DFT results

When zinc cluster (n = 2) on a bare RuO2(110) substrate (most stable configuration found, no reaction with the surface) is calculated with RPBE (remark: the same calculation in r2SCAN+rVV10 missed its lab check; the slab's magnetism may be an artefact), the binding energy per atom against isolated adatoms (positive if bound) is 0.51 eV, the energy to detach one atom as an isolated adatom is 1.03 eV, the energy per atom relative to the bulk metal is -0.28 eV and the binding energy per atom against free atoms (positive if bound) is 1.02 eV.
When the (B_C + P_Si) complex in 4H-SiC (4H polytype, charge +1, spin 1/2, on the quasi-cubic site of C and the quasi-cubic site of Si, about C1 symmetry, nucleus: Si with 3 C at 1.87 to 1.90 Å and 1 B at 2.02 Å, 2.02 Å from the atom with the most spin) is calculated with HSE06 (remark: the isotropic part lacks core polarization), the principal ²⁹Si hyperfine value (smallest in size) is 12.1 MHz, the principal ²⁹Si hyperfine value (middle in size) is 13.9 MHz and the principal ²⁹Si hyperfine value (largest in size) is -35.8 MHz.
When the etch step *NiBr + *Br → NiBr2(g) (the Ni is an adatom, and takes Br from the terrace) on NiAl(110) with 4.3 Br per nm² on the terrace (surface unit cell of 0.92 nm²) is calculated with r2SCAN+rVV10 (remark: the open-shell product is less sure), the zero-point correction to the reaction energy (to the separated products) is -0.03 eV.
When the band of the bend of OH bonded to Si (mixed with the Si-O stretch of OH bonded to Si; motion of the slab's own bonds; one mode per cell) at the reacting site before the step O-H* + Hf(MeCp)2Me(OMe) → O-Hf(MeCp)2(OMe)* + CH4 on α-cristobalite SiO2(101) surface with 4.9 single silanol groups per nm² (1.6 nm² supercell) is calculated with r2SCAN+rVV10 (remark: not checked against measurements), the infrared intensity (per cell, field normal to the surface) is 2.2 km/mol.